At the optB88-vdW level, tetragonal BiCa3ClBr2 (P4/mmm) shows a hole mass (harmonic mean over directions) of 0.301 m_e.

According to r2SCAN+D3(BJ), trigonal SnHf2SSe5 (P3m1) (-1% biaxial strain in the (0001) plane) has a hole mass (harmonic mean over directions) of 0.297 m_e, an energy relative to the unstrained cell of 2.517 meV/atom and a mean in-plane stress, positive in tension of -1.572 GPa.